Simulation summary

rVV10 predicts that Pb4SSeTe2 (R3m) has an average electron effective mass of 0.12 m_e.
LDA gives GaAlSb2 (P-4m2) a second-order elastic constant C33 of 84.60 GPa, a second-order elastic constant C44 of 39.72 GPa, a VRH Poisson's ratio of 0.264, a theoretical Vickers hardness (Hv, empirical model) of 4.739 GPa, a speed of sound (longitudinal, polycrystalline) of 4.431 km/s and a S-wave velocity of the polycrystalline material of 2.508 km/s. In experiments on Al0.5Ga0.5Sb (alloy, F-43m), the Knoop hardness is 335 kgf/mm², or 3.29 GPa (polycrystal).
PBEsol gives Sc2GeSiO7 (Cm) (biaxially strained by +1.5% in the (001) plane) a volume of 12.1 Å3/atom.
GFN1-xTB (tight binding) predicts that ZrTi3O8 (P-4m2) (biaxially strained by +2.4% in the (001) plane) has a volume of 11.1 Å3/atom.